Calculated properties

## Cs₈I₆Pd (space group Fm-3m)
r²SCAN+rVV10 results
calculated density: 3.58 g/cc
decomposition energy (negative if stable): 74 meV/atom
cohesive energy (E_coh): 2.66 eV per atom

## Al₂As₆Ca₅ (space group Pbam)
HSE06 hybrid DFT results
computed Eg^dir: 0.95 eV
computed Eg (with SOC): 0.94 eV

## BiOSc₂ (space group P4/nmm), (001) surface
r2SCAN meta-GGA results
r²SCAN adsorption energy E_ads of molecularly adsorbed H₂: -0.17 eV

## BCaO₃SbSr₂ (space group P6₃/mmc)
HSE06 hybrid DFT results
computed Eg^dir: 3.07 eV
computed Eg (with SOC): 2.82 eV

## Hf₁₃Mo₃N₁₆ (space group R3m)
r2SCAN meta-GGA results
calculated density: 12.95 g/cc
decomposition energy (negative if stable): 108 meV/atom
cohesive energy (E_coh): 7.12 eV per atom
density of states at the Fermi level: 0.26 per eV per atom

## Ba₃O₆Tl₂ (space group I4/mmm)
r2SCAN meta-GGA results
ΔHf: -1.94 eV per atom

## Hf₂N₂O (space group P1)
r²SCAN+rVV10 results
computed bandgap energy: 2.32 eV

## BaO₁₂Sr₃Ti₄ (space group P4/mmm)
HSE06 hybrid DFT results
total magnetic moment per atom: 0.00 μ_B/atom

## CaO₅Ti₂ (space group Pmmn)
r2SCAN meta-GGA results
total magnetic moment per atom: 0.00 μ_B/atom

## TaMoO5 (space group C2/m)
r²SCAN+U results
remark: the magnetic order is undecided
total magnetic moment per atom: 0.00 μ_B/atom

## PdS₂₄Sc₂₄Te₁₁ (space group Pmmm)
HSEsol results
volume: 24.1 Å³ per atom

## HfPd₂Zr₃ (space group P4mm)
r2SCAN meta-GGA results
calculated density: 9.29 g/cc
decomposition energy (negative if stable): 0 meV/atom
cohesive energy (E_coh): 5.77 eV per atom
density of states at the Fermi level: 0.60 per eV per atom